Formula & Symmetry & System & Functional & Remark & Result & measured \\
\hline
Th2S3-type Ti$_{2}$O$_{3}$ & - & - & r2SCAN+U & - & formation energy -3.1 eV per atom & Ti2O3 (β, R-3c): formation enthalpy = -1520.9 kJ/mol (298 K) \\
CeNiGa & Pnma, orthorhombic & - & r²SCAN & - & atomic volume 18 Å³ per atom & - \\
CaAl$_{2}$Br$_{8}$ & C2/m, monoclinic & Be dopant on an Al site & r2SCAN+rVV10, against HSE06's band edges & - & deepest defect transition level, from the nearer of the VBM and CBM 1.42 eV; depth of the donor charge transition level from the CBM 4.89 eV; defect acceptor level above the valence band edge 1.42 eV; classical energy barrier to non-radiative capture at the defect 1.35 eV; acceptor-related photoluminescence band maximum ħω_max 2.57 eV & - \\
HfXe$_{15}$N$_{16}$H$_{16}$O$_{48}$F$_{32}$ & Cm, monoclinic & - & r2SCAN+D4 & the magnetic order is undecided & net magnetization 0.0 μ_B/atom & - \\
(21$\bar{3}$1)-oriented BaPd$_{3}$Ag$_{2}$ surface & P6/mmm, hexagonal & - & r²SCAN & - & work function 3.8 eV & - \\
Bi$_{3}$AsTe$_{6}$ & Cm, monoclinic & - & r2SCAN+D4 & - & formation energy -0.2 eV per atom & - \\
YSc$_{3}$Ni$_{4}$ & P2$_{1}$/m, monoclinic & - & r²SCAN & - & current spin polarization (I$_{maj}$ − I$_{min}$)/(I$_{maj}$ + I$_{min}$) 0.00 %; smallest principal plasma frequency 2.16 eV; max. eigenvalue of the ω$_{p}$ tensor 3.47 eV; ρ × λ 16.5 10⁻¹⁶ Ω m²; ρλ along the best axis 12.9 10⁻¹⁶ Ω m²; ρλ figure of merit along the least favorable axis 30.4 10⁻¹⁶ Ω m² & - \\
Y$_{2}$Os & I4/mcm, tetragonal & - & r²SCAN & - & calculated band gap 0.0 eV & - \\
Ba3InN & C2/m & (310) surface & r²SCAN & - & work function 2.6 eV & - \\
OsSi$_{2}$ & Cmce, orthorhombic & - & r2SCAN+rVV10 & - & atomic volume 14 Å³ per atom & - \\
(10$\bar{1}$0)-oriented Sc$_{2}$Co$_{3}$Ru surface & P6$_{3}$/mmc, hexagonal & - & r²SCAN & on (10−10), next to Co and Sc & energy of dissociatively adsorbed H$_{2}$O with adjacent fragments, using the r²SCAN functional -3.10 eV & - \\
Sc32ZnSb31 & Im-3m & no spin & r²SCAN & - & calculated band gap 0.0 eV & - \\